HISS predicts that Mg4NiRhCo2Sb4 (I222) has an electronic density of states near the Fermi level (within about 0.4 eV) of 0.250 states/eV per atom, a spin polarization near the Fermi level of 1.80 % and a maximum site-projected spin moment of 1.747 μ_B.

DFT-r2SCAN gives RbNaSe (P4/nmm) a CBM effective mass of 0.26 mₑ.